{"formula": "thermal (non-plasma) ALD of TiSi2 on the Si/Ti-terminated C54-TiSi2(131) surface (lattice axes a < b < c), TiCl4 first, then Si3H8", "case": "doses: 10 Pa for 2 s then 100 Pa for 10 s, with 5 s purges", "xc": "a mean-field microkinetic model on rev-vdW-DF2 (worse than guessing on published processes)", "remark": "this model missed its lab check; some by-products' volatility is assumed; whether it grows is reversed if a metal atom can join or leave the film with one halogen; no growth of TiSi2; that may be false, as this functional puts deposition too far uphill", "net Si growth per cycle (100 °C) [atoms/nm²]": 0.00, "net Ti growth per cycle (100 °C) [atoms/nm²]": 0.00, "net Si growth per cycle (200 °C) [atoms/nm²]": 0.00, "net Ti growth per cycle (200 °C) [atoms/nm²]": 0.00, "net Si growth per cycle (300 °C) [atoms/nm²]": 0.00, "net Ti growth per cycle (300 °C) [atoms/nm²]": 0.00}